First-principles data

formula, space group, system, functional, "distance from the Gd atom to its nearest neighbour, N (charge +2) [Å]", displacement of the Gd atom from the lattice site (charge +2) [Å], "distance from the Gd atom to its nearest neighbour, N (charge +1) [Å]", displacement of the Gd atom from the lattice site (charge +1) [Å], "distance from the Gd atom to its nearest neighbour, N (charge 0) [Å]", displacement of the Gd atom from the lattice site (charge 0) [Å]
InAl7N8, Cm, "Gd on In's site, an ordered alloy", DD-RSH-CAM, 2.16, 0.14, 2.16, 0.15, 2.17, 0.03